| crystal | case | functional | remark | log10 of the net rate per site in s⁻¹ at 150 °C, ignoring competing reactions | log10 of the net rate per site in s⁻¹ at 250 °C, ignoring competing reactions | log10 of the net rate per site in s⁻¹ at 350 °C, ignoring competing reactions |
|---|---|---|---|---|---|---|
| a-SiO₂ with an OH site density of 4.1 sites/nm² | reaction [C5H13O2Si]* + Mo(PhEt)2 → [C5H13O2Si]Mo(PhEt)* + PhEt (Mo(PhEt)2 = bis(ethylbenzene)molybdenum) at a full inhibitor layer of trimethoxy(propyl)silane (bound by Si(nPr)(OMe)3 + H* → SiC5H13O2* + CH4O; 2.8 per nm²), 1.45 nm² cell, gas at 10 Pa | transition-state theory on HSE06-D3(BJ)//r2SCAN+rVV10 | not checked against measurements; from a constrained structure, not a true saddle; one patch of a glass that a learned potential made; the slab has a lower form; with estimated vibrations | -32.5 | -26.6 | -22.6 |